Calculated properties

Crystal & System & Method & Remark & Result \\
\hline
gas-phase dissociative ionization e⁻ + ZnMe2(OMe2) → ZnMe(OMe2) + CH3⁺ + 2 e⁻ & - & ωB97M-V//ωB97X-D3(BJ) & not checked against measurements & thermochemical threshold energy at 0 K 12.98 eV \\
acetylacetonate detachment step on Al–Rh-terminated RhAl(110) (Al(CH3CH(CH2)CH3)2(acac)* → Al(CH3CH(CH2)CH3)2* + acac*) & acac: acetylacetonate & optB88-vdW//rev-vdW-DF2 & this method puts whole depositions too far uphill & reaction energy (each species adsorbed separately) 0.44 eV \\